Crystal; Functional; Remark; Reaction energy relative to isolated adsorbed species, without coadsorbate interactions [eV]
reaction step Ta(CH₃O)₃(NH)(ad) → Ta(CH₃OH)(CH₃O)₂N(ad) over ε-TaN(10-11) with nitrogen termination; r²SCAN+rVV10//rev-vdW-DF2; this method puts whole depositions too far uphill; 0.89
decomposition of surface-bound CCCC to 2 surface-bound C2 fragments on the Rh(211) facet; rev-vdW-DF2; not checked against measurements; -0.71